Formula & Space group & Method & Result \\
\hline
Sr3Al2NpO9 & P-3m1 & r2SCAN & energy above the ground-state hull 39 meV per atom; cohesive energy (E_coh) 6.10 eV atom⁻¹; density 6.35 g/cm³; formation energy E_f calculated with spin–orbit coupling (SOC) -3.284 eV atom⁻¹ \\
PtCu6Au5 & Immm & r2SCAN & closest Pt–Cu contact distance 2.66 Å; closest Cu–Au contact distance 2.67 Å \\
Zn3TeO6 & C2/c & r2SCAN & electric field gradient Vzz at Te -6.04 ×10²¹ V/m²; EFG asymmetry parameter η at the Te site 0.16 \\
CeAg2Rb3Cl9 & P-3m1 & r²SCAN+rVV10 & E_form -1.88 eV atom⁻¹ \\